First-principles data

formula, case, theory, remark, thermochemical reaction threshold ΔE(0 K) [eV]
the gas-phase dissociative electron attachment e⁻ + InCl2(OH) → InCl2 + OH⁻, -, PBE0-D3(BJ)//ωB97X-D3(BJ), not checked against measurements, 1.73
gas-phase dissociative electron attachment e⁻ + CH2C≡CH → CHCCH⁻ + H, parent molecule: propargyl radical, CCSD(T)//ωB97X-D3(BJ), not checked against measurements, 3.03
gas-phase ion-pair formation e⁻ + MeN=CH2 → CH2NCH2⁺ + H⁻ + e⁻, parent molecule: N-methylmethanimine, B2GP-PLYP-D3(BJ)//ωB97X-D3(BJ), not checked against measurements, 9.96
the gas-phase dissociative electron attachment e⁻ + MeNO2 → CH2NO2 + H⁻, parent molecule: nitromethane, PBE0-D3(BJ)//ωB97X-D3(BJ), not checked against measurements, 3.55
gas-phase dissociative ionization e⁻ + Zn(CH2SiMe3)Cl → ZnCl + CH2SiMe3⁺ (rearranged) + 2 e⁻, -, ωB97M-V//ωB97X-D3(BJ), not checked against measurements, 9.60
F⁻ production by DEA to gas-phase TiF(OH) with Ti(OH) as the neutral fragment, -, PBE0-D3(BJ)//ωB97X-D3(BJ), not checked against measurements; a ground state's spin is unsure, 3.21
"polar dissociation of gaseous CF₃CH₂CF₃ under electron impact (positive ion: rearranged CF₃CH₂⁺, negative ion: CF₃⁻)", "parent molecule: 1,1,1,3,3,3-hexafluoropropane", PBE0-D3(BJ)//ωB97X-D3(BJ), not checked against measurements, 11.44
the gas-phase ion-pair formation e⁻ + IrCp(CO)(SMe2) → Ir(CO)(SMe2)⁺ + Cp⁻ + e⁻, -, ωB97M-V//ωB97X-D3(BJ), not checked against measurements; a ground state's spin is unsure, 9.18
YH₂ + H⁺ + 2e⁻ channel in the electron ionization of gas-phase YH₃, -, PBE0-D3(BJ)//ωB97X-D3(BJ), not checked against measurements, 16.53
dissociative ionization of gaseous MoBr₂(CO)₄ to MoBr₂(CO)₃⁺ + CO + 2e⁻ by electron impact, -, B2GP-PLYP-D3(BJ)//ωB97X-D3(BJ), not checked against measurements, 9.19
the gas-phase dissociative electron attachment e⁻ + SnF3Cl → SnF2Cl + F⁻, -, r2SCAN-D4//ωB97X-D3(BJ), not checked against measurements, 1.21
the gas-phase ion-pair formation e⁻ + TeH(SiMe3) → TeH⁻ + SiMe3⁺ + e⁻, -, CCSD(T)//ωB97X-D3(BJ), not checked against measurements, 7.14
gas-phase dissociative ionization e⁻ + Et2S → CH3CH2S⁺ (rearranged) + C2H5 + 2 e⁻, parent molecule: diethyl sulfide, r2SCAN-D4//ωB97X-D3(BJ), not checked against measurements, 9.93
the gas-phase dissociative electron attachment e⁻ + SnH3(SiH3) → SnH3 + SiH3⁻, -, r2SCAN-D4//ωB97X-D3(BJ), not checked against measurements, 1.37
gas-phase dissociative ionization e⁻ + SbEt → Sb + C2H5⁺ + 2 e⁻, -, r2SCAN-D4//ωB97X-D3(BJ), not checked against measurements, 10.09
the gas-phase dissociative electron attachment e⁻ + SiH(OMe) → SiH + OCH3⁻, -, B2GP-PLYP-D3(BJ)//ωB97X-D3(BJ), not checked against measurements, 3.13
gas-phase dissociative ionization e⁻ + SnH2(OMe) → SnH(OMe)⁺ + H + 2 e⁻, -, PBE0-D3(BJ)//ωB97X-D3(BJ), not checked against measurements, 9.95
the gas-phase dissociative electron attachment e⁻ + Ni(NH2)2 → Ni(NH2) + NH2⁻, -, ωB97M-V//ωB97X-D3(BJ), not checked against measurements, 2.62
Ni⁺ + N₂ + 2e⁻ product channel in the electron ionization of gas-phase Ni(N₂), -, CCSD(T)//ωB97X-D3(BJ), not checked against measurements; a large triples correction, 8.53
gas-phase EI fragmentation FeOCl₂ + e⁻ → [FeOCl]⁺ + Cl + 2e⁻, -, r2SCAN-D4//ωB97X-D3(BJ), not checked against measurements, 12.82
I⁻ + ReI₃⁺ ion-pair channel of gas-phase ReI₄ under electron impact, -, CCSD(T)//ωB97X-D3(BJ), not checked against measurements, 6.74
the gas-phase dissociative ionization e⁻ + PMe2(OSiMe3) → PMe2 + OSiMe3⁺ (rearranged) + 2 e⁻, -, PBE0-D3(BJ)//ωB97X-D3(BJ), not checked against measurements, 10.14
I⁻ production by DEA to gas-phase SiHClI₂ with SiHClI as the neutral fragment, -, CCSD(T)//ωB97X-D3(BJ), not checked against measurements, 0.06
the gas-phase dissociative electron attachment e⁻ + WEtCl5 → WEtCl4 + Cl⁻, -, ωB97M-V//ωB97X-D3(BJ), not checked against measurements, -1.83